With HSE06 hybrid DFT, we obtain for the (11-20) surface plane of hexagonal SrCuAs in P-6m2 (6.2 Å film) a calculated lowest direct band-gap energy E_dir of 0.489 eV.
With DFT (PBEsol), we obtain for the (010) surface of Cd2ZnSeTe2 in Cm (8.8 Å film) a calculated lowest direct band-gap energy E_dir of 1.529 eV.
With HSEsol, we obtain for tetragonal Fr2RbNbTe4 in I-42m a calculated lowest direct band-gap energy E_dir of 1.886 eV.
Calculations on the (010) surface plane of monoclinic Ga3AlN2As2 in Cm (7.1 Å film) with HSE06 hybrid DFT yield a calculated lowest direct band-gap energy E_dir of 1.445 eV.
With DFT-LDA, we obtain for the (100) surface plane of tetragonal Cs2PdH4 in P42/mnm (15.3 Å film) a calculated lowest direct band-gap energy E_dir of 2.787 eV.
Calculations on the (100) surface of LiNbWO6 in P-421m (9.4 Å film) with optB88-vdW yield a calculated lowest direct band-gap energy E_dir of 2.924 eV.
Calculations on the (001) surface plane of orthorhombic Pb2CdS3 in Cmcm (8.7 Å film) with MS1 yield a calculated lowest direct band-gap energy E_dir of 1.475 eV.
Calculations on the (11-20) surface plane of trigonal ScInN2 in P3m1 (5.3 Å film) with HISS yield a calculated lowest direct band-gap energy E_dir of 2.310 eV.
Calculations on the (100) surface plane of tetragonal FrNaH2 in P4/nmm (9.0 Å film) with HSE06 hybrid DFT yield a calculated lowest direct band-gap energy E_dir of 3.368 eV.
Calculations on the (010) surface plane of orthorhombic K2PdS2 in Cmc21 (11.5 Å film) with HSE06 hybrid DFT yield a calculated lowest direct band-gap energy E_dir of 1.799 eV.
With HSE06 hybrid DFT, we obtain for orthorhombic BaAu2SiSe4 in I222 a calculated lowest direct band-gap energy E_dir of 1.939 eV.
Calculations on the (100) surface plane of tetragonal NaAcPb2S4 in I4/mmm (5.9 Å film) with HSEsol yield a calculated lowest direct band-gap energy E_dir of 2.603 eV.
Calculations on the (11-20) surface plane of rhombohedral Ti2Ru3Sb2 in R3m (4.4 Å film) with HSEsol yield a calculated lowest direct band-gap energy E_dir of 0.671 eV.
Calculations on the (110) surface plane of monoclinic Sc3In2Te6 in C2/m (11.9 Å film) with r2SCAN+rVV10+SOC yield a calculated lowest direct band-gap energy E_dir of 0.249 eV.
Calculations on the (010) surface plane of monoclinic InAl3Sb4 in Cm (4.4 Å film) with HSE12 yield a calculated lowest direct band-gap energy E_dir of 2.289 eV.
With HSE06+D3(BJ), we obtain for an isolated sheet of monoclinic PdTeI2 in P21/m (1 layer) a calculated lowest direct band-gap energy E_dir of 0.931 eV.